First-principles data

When a neutral Ta antisite on the Nb site in Ta$_{2}$NbC$_{3}$ in P$\bar{3}$m1 (24-atom cell) is calculated with LDA, the near-Fermi-level density of states (DOS, window half-width ≈ 0.4 eV) is 0.308 states/eV per atom.

We ran PBEsol on Ag substituting for Co in CaF2-type CoSi$_{2}$ (1 in 8) and found that its near-Fermi-level density of states (DOS, window half-width ≈ 0.4 eV) is 0.279 states/eV per atom.

When Ga5AlN4P2 in P3m1 is calculated with PBEsol, the near-Fermi-level density of states (DOS, window half-width ≈ 0.4 eV) is 0.063 states/eV per atom.

We ran PBEsol on Cu substituting for Au (5-fold site) in ThAu$_{2}$Al$_{2}$ in Cmme (1 in 12) and found that its near-Fermi-level density of states (DOS, window half-width ≈ 0.4 eV) is 0.422 states/eV per atom.

We ran r2SCAN+D3(BJ) on a neutral Mg-on-Au antisite in Mg4Ag3Au in Im-3m (64-atom cell) and found that its near-Fermi-level density of states (DOS, window half-width ≈ 0.4 eV) is 0.265 states/eV per atom.

We ran LDA on a neutral vacant Nb site in a sheet of NbWS$_{4}$ (36-atom cell) (remark: doubtful) and found that its near-Fermi-level density of states (DOS, window half-width ≈ 0.4 eV) is 0.510 states/eV per atom.

We ran r2SCAN+D3(BJ)-ATM on a neutral vacant C site (site 5 of 6) in ordered Sn$_{0.5}$Si$_{3.5}$GeC$_{3}$ in Pm (32-atom cell) and found that its near-Fermi-level density of states (DOS, window half-width ≈ 0.4 eV) is 0.098 states/eV per atom.

We ran PBEsol on a neutral W antisite on the Ti site in TiW$_{2}$CN$_{2}$ in P$\bar{6}$m2 (24-atom cell) and found that its near-Fermi-level density of states (DOS, window half-width ≈ 0.4 eV) is 0.150 states/eV per atom.